First-principles data

1. Heusler Ni$_2$MnSi: r2SCAN meta-GGA net magnetic moment 1.06 μB per atom
2. RbCoPBr in Cc: revPBE net magnetic moment 0.50 μB per atom